Crystal, Space group, System, Method, Remark, Result
orthorhombic CuAg3V4O12, #71, -, r2SCAN, "doubtful: the average over energy may be far from the value at the Fermi level itself, and can even change the other way", DOS within ~0.4 eV of EF 0.336 states/eV per atom
monoclinic HfTiCo2B6, #12, -, r²SCAN+rVV10, -, DOS within ~0.4 eV of EF 0.229 states/eV per atom
RuRh2In3, I4/mmm, -, WC+SOC, -, DOS within ~0.4 eV of EF 0.352 states/eV per atom
monoclinic HfW2N3, #11, -, HSE06, -, DOS within ~0.4 eV of EF 0.203 states/eV per atom
trigonal TaW3Se5Te3, #156, -, LDA, -, DOS within ~0.4 eV of EF 0.452 states/eV per atom
Zr6O3N, R32, R32 order with 50% unlike pairs, optPBE-vdW, -, DOS within ~0.4 eV of EF 0.413 states/eV per atom
orthorhombic TaMnIr2, #47, -, LDA, not the ground state, DOS within ~0.4 eV of EF 0.879 states/eV per atom; largest on-site spin moment 1.903 μ_B
orthorhombic Mg6RhPt5, #65, -1.5% [010] uniaxial strain, PBEsol, -, DOS within ~0.4 eV of EF 0.273 states/eV per atom; ΔE vs. the undeformed cell 0.726 meV atom⁻¹; stress along the uniaxial loading direction (positive for tension) -0.970 GPa
monoclinic Cr3Hf2Ta3C8, #10, -, BEEF-vdW, -, DOS within ~0.4 eV of EF 0.451 states/eV per atom; spin polarization near EF 32.55 %; largest on-site spin moment 1.919 μ_B
orthorhombic Ta5WSi8, #38, -, TASK, -, DOS within ~0.4 eV of EF 0.352 states/eV per atom
PtMn, P4/mmm, +1% biaxial strain in the (100) plane, PBEsol, "doubtful: the run may have ended in a false, metastable or unconverged electronic or spin state", DOS within ~0.4 eV of EF 0.621 states/eV per atom
trigonal Hf3ZrSe3Te5, #156, P = 1 GPa, vdW-DF-cx, -, DOS within ~0.4 eV of EF 0.250 states/eV per atom